r2SCAN+rVV10 gives initially bare Mo(100), after adsorbing 10.1 S per nm² (0.79 nm² cell) (remark: r2SCAN+rVV10's magnetism here may be an artefact; this method missed its lab check on level shifts) a work function of 4.75 eV and a change in work function from the unmodified surface of 0.60 eV.
rev-vdW-DF2 predicts that an adlayer of CH3O on Ni-terminated δ-Ni2Si(100) (axes b < a < c) (1.05 nm² cell) (remark: the surface itself rearranges; at best metastable in rev-vdW-DF2) has a work function (11.5 per nm²) of 3.90 eV and a mean Bader charge per adsorbate (11.5 per nm²) of -0.70 e.
rev-vdW-DF2 predicts that layer of C adatoms on the (0001) surface of Ru (slab cell with a surface area of 1.02 nm²) has a work function (1.0 per nm²) of 5.39 eV, a mean Bader charge per adsorbate (1.0 per nm²) of -0.63 e, a work function (3.9 per nm²) of 5.69 eV, a mean Bader charge per adsorbate (3.9 per nm²) of -0.61 e, a work function (5.9 per nm²) of 5.88 eV and a mean Bader charge per adsorbate (5.9 per nm²) of -0.56 e.
rev-vdW-DF2 predicts that an adlayer of EtCp on Ni/Si-terminated NiSi(010) (axes b < a < c) (slab cell with a surface area of 1.16 nm²) has a work function (0.9 per nm²) of 4.22 eV, a mean Bader charge per adsorbate (0.9 per nm²) of -1.74 e, a work function (1.7 per nm²) of 3.68 eV, a mean Bader charge per adsorbate (1.7 per nm²) of -1.57 e, a work function (2.6 per nm²) of 3.47 eV and a mean Bader charge per adsorbate (2.6 per nm²) of -1.49 e.
r2SCAN+rVV10 gives F-covered cubic TaN(100) at a coverage of 5.2 F atoms/nm², starting from the clean surface (0.77 nm² slab cell) (remark: r2SCAN+rVV10's magnetism here may be an artefact; the starting surface has a lower form) a work function of 5.46 eV and a change in work function from the unmodified surface of 2.34 eV.
r2SCAN gives a free-standing (001) slab, 1.07 nm thick, of TiSi<sub>2</sub> [Fddd, No. 70] (thickness of 5 atomic layers, top surface covered by an ordered layer of adsorbed oxygen at 5.1 atoms nm⁻², lattice parameters ordered a < b < c) (remark: this method missed its lab check on elements' work functions) a work function (mean of the top and bottom faces) of 3.79 eV.
r2SCAN+rVV10 gives pseudomorphic Re/V(100) (2-ML overlayer) (remark: the slab's magnetism may be an artefact) a work function of 4.69 eV, a shortest distance from the first layer to substrate V of 2.64 Å, a Bader charge per atom of the first layer of -0.48 e, a magnitude of the top layer's Hirshfeld spin moment per atom of 0.00 μB and a top layer's d-band centre relative to the Fermi level of -0.80 eV.
RPBE on rescaled PBEsol geometries predicts that a free-standing 0.78 nm diameter [100] nanowire of CoAl [Pm-3m] (12 atoms per repeat, as Al6Co6) (remark: this method missed its lab check on elements' work functions) has a work function of 4.16 eV.
r2SCAN+rVV10 gives pseudomorphic Mo/Rh(110) (3-ML overlayer) (remark: the slab's magnetism may be an artefact) a work function of 4.10 eV, a shortest distance from the first layer to substrate Rh of 2.62 Å, a Bader charge per atom of the first layer of 0.56 e, a magnitude of the top layer's Hirshfeld spin moment per atom of 0.12 μB and a top layer's d-band centre relative to the Fermi level of -0.09 eV.
rev-vdW-DF2 predicts that an adlayer of NO on the Si termination of CoSi<sub>2</sub>(111) (slab cell with a surface area of 1.12 nm²) (remark: the surface itself rearranges; at best metastable in rev-vdW-DF2) has a work function (8.1 per nm²) of 5.96 eV and a mean Bader charge per adsorbate (8.1 per nm²) of -2.07 e.
RPBE on rescaled PBEsol geometries gives a free-standing (11-20) slab, 0.49 nm thick, of Co [P6<sub>3</sub>/mmc, No. 194] (4 monolayers) (remark: this method missed its lab check on elements' work functions) a work function of 4.30 eV.
rev-vdW-DF2 gives layer of H adatoms on the (111) surface of Cu (slab cell with a surface area of 0.9 nm²) a work function (1.1 per nm²) of 5.01 eV, a mean Bader charge per adsorbate (1.1 per nm²) of -0.27 e, a work function (4.4 per nm²) of 5.04 eV, a mean Bader charge per adsorbate (4.4 per nm²) of -0.27 e, a work function (6.7 per nm²) of 5.05 eV and a mean Bader charge per adsorbate (6.7 per nm²) of -0.26 e.
rev-vdW-DF2 gives an adlayer of CH<sub>3</sub>O on the Al termination of Al<sub>3</sub>Ta(110) (slab cell with a surface area of 1.4 nm²) (remark: the surface itself rearranges; lies above a mixture of thinner and denser layers in rev-vdW-DF2) a work function (12.2 per nm²) of 2.45 eV and a mean Bader charge per adsorbate (12.2 per nm²) of -0.90 e.
RPBE on rescaled r2SCAN geometries gives a free-standing [111] NW (diameter 0.63 nm) of TiN [Fm-3m, No. 225] (24-atom Ti<sub>12</sub>N<sub>12</sub> repeat unit) (remark: this method missed its lab check on elements' work functions) a work function of 3.16 eV.
r2SCAN+rVV10 gives pseudomorphic Mo on bare MgO(100) (3 monolayers) a work function of 4.20 eV, a shortest distance from the first layer to substrate O of 2.26 Å, a Bader charge per atom of the first layer of -0.07 e, a magnitude of the top layer's Hirshfeld spin moment per atom of 0.27 μB and a top layer's d-band centre relative to the Fermi level of -0.20 eV.
RPBE on rescaled r2SCAN geometries gives a free-standing (111) slab, 1.77 nm thick, of RuSi [Pm-3m, No. 221] (atomic layers: 21, termination: Si on both faces) (remark: this method missed its lab check on elements' work functions) a work function of 4.87 eV.
rev-vdW-DF2 predicts that adsorbed layer of Sc atoms on Al/Sc-terminated Al<sub>3</sub>Sc(111) (slab cell with a surface area of 1.16 nm²) has a work function (0.9 per nm²) of 3.62 eV, a mean Bader charge per adsorbate (0.9 per nm²) of 0.86 e, a work function (8.6 per nm²) of 3.63 eV, a mean Bader charge per adsorbate (8.6 per nm²) of 0.48 e, a work function (10.3 per nm²) of 3.72 eV and a mean Bader charge per adsorbate (10.3 per nm²) of 0.38 e.
rev-vdW-DF2 gives one Zn atom on free-standing pristine monolayer 1H-TaS2 (where it lands, in a periodic sheet of 48 atoms) a work function (on the atom's side) of 5.51 eV.
r2SCAN predicts that a free-standing (0001) slab, 0.66 nm thick, of NbSi<sub>2</sub> [P6<sub>2</sub>22, No. 180] (3 monolayers) (remark: this method missed its lab check on elements' work functions) has a work function of 3.99 eV.
rev-vdW-DF2 gives an adlayer of atomic Si on Mo/Si-terminated tetragonal MoSi2(110) (1.25 nm² cell) a work function (0.8 per nm²) of 4.61 eV, a mean Bader charge per adsorbate (0.8 per nm²) of 0.07 e, a work function (2.4 per nm²) of 4.75 eV, a mean Bader charge per adsorbate (2.4 per nm²) of -0.01 e, a work function (11.2 per nm²) of 4.64 eV and a mean Bader charge per adsorbate (11.2 per nm²) of -0.02 e.
rev-vdW-DF2 gives CH/Ti<sub>5</sub>Si<sub>3</sub>(0001), Si/Ti-terminated surface (slab cell with a surface area of 1.44 nm²) a work function (2.1 per nm²) of 4.29 eV and a mean Bader charge per adsorbate (2.1 per nm²) of -1.42 e.
rev-vdW-DF2 predicts that AlF/IrAl(110), Al/Ir-terminated surface (slab cell with a surface area of 1.02 nm²) has a work function (7.8 per nm²) of 4.21 eV, a mean Bader charge per adsorbate (7.8 per nm²) of 0.86 e, a work function (9.8 per nm²) of 4.47 eV, a work function (10.8 per nm²) of 4.26 eV and a work function (11.7 per nm²) of 4.59 eV.
rev-vdW-DF2 gives Ir(211) slab with a NH<sub>2</sub> adsorbate layer (slab cell with a surface area of 1.09 nm²) (remark: the surface itself rearranges; at best metastable in rev-vdW-DF2) a work function (17.4 per nm²) of 3.36 eV and a mean Bader charge per adsorbate (17.4 per nm²) of -0.31 e.
rev-vdW-DF2//r2SCAN+rVV10 predicts that Al(110) slab, initially bare, with I surface coverage of 8.9 atoms per square nanometre (0.90 nm² slab cell) (remark: a rebuilt layer, which a real surface needn't reach; r2SCAN+rVV10 missed its lab check on level shifts) has a work function of 5.38 eV and a change in work function from the unmodified surface of 1.12 eV.